Computed values

Formula  Case  Functional  Remark  Mean formation energy per adsorbate (5.8 per nm², against I2(g)) [eV]  Mean formation energy per adsorbate (6.6 per nm², against I2(g)) [eV]  Mean formation energy per adsorbate (7.4 per nm², against I2(g)) [eV]
an adlayer of atomic I on Co/Si-terminated CoSi2(110)  1.21 nm² cell  RPBE//rev-vdW-DF2  not checked against measurements  -0.90  -0.80  -0.72